First-principles data

At the r²SCAN level, hexagonal NaRb2As (P63/mmc, hexagonal) shows a density of 3.11 g/cm³, an energy above competing phases of -14 meV/atom and a cohesive energy of 1.83 eV/atom.
At the r²SCAN level, rhombohedral Ti4RhN3 (R-3m, rhombohedral) shows a density of 6.40 g/cm³, a cohesive energy of 6.44 eV/atom and a states at Fermi level of 0.632 per eV per atom.
At the r2SCAN+rVV10 level, delafossite YCuO2 (R-3m) shows a density of 5.05 g/cm³, an energy above competing phases of 36 meV/atom and a cohesive energy of 6.16 eV/atom.
At the r²SCAN level, Pt4BeZn2 (P4/mmm) shows a density of 15.59 g/cm³, an energy above competing phases of 73 meV/atom, a cohesive energy of 4.75 eV/atom and a states at Fermi level of 0.27 per eV per atom.
According to r2SCAN+rVV10, monoclinic K3Be4P5O18 (C2, monoclinic) has a density of 2.51 g/cm³, an energy above competing phases of 28 meV/atom and a cohesive energy of 5.57 eV/atom.
At the r2SCAN+rVV10 level, cubic Tl6Sr7Br2 (Fm-3m, cubic) shows a density of 6.25 g/cm³, an energy above competing phases of 177 meV/atom, a cohesive energy of 2.78 eV/atom and a states at Fermi level of 0.61 per eV per atom.
According to r²SCAN, orthorhombic HF4N (Cmc21, orthorhombic) has a density of 1.96 g/cm³, an energy above competing phases of 6 meV/atom and a cohesive energy of 2.67 eV/atom.
At the r2SCAN+rVV10 level, Rb2Ge2O5 (C2/c) shows a density of 4.17 g/cm³, an energy above competing phases of 13 meV/atom and a cohesive energy of 4.62 eV/atom.
According to r2SCAN+rVV10, beta-gallium selenide (P63/mmc, hexagonal) has a density of 5.04 g/cm³, an energy above competing phases of -90 meV/atom and a cohesive energy of 3.54 eV/atom. Measurements on it find a density of 5.03 g/cm³ (hexagonal).
At the r²SCAN level, β′-ZnAu shows a density of 13.96 g/cm³, an energy above competing phases of 10 meV/atom, a cohesive energy of 2.67 eV/atom and a states at Fermi level of 0.23 per eV per atom.
At the r²SCAN level, orthorhombic Mo2LaB6 (Immm, orthorhombic) shows a density of 6.80 g/cm³, a cohesive energy of 6.33 eV/atom and a states at Fermi level of 0.32 per eV per atom.
According to r²SCAN, tetragonal Pt3SrP (P4/nmm, tetragonal) has a density of 12.68 g/cm³, an energy above competing phases of -23 meV/atom, a cohesive energy of 5.38 eV/atom and a states at Fermi level of 0.44 per eV per atom.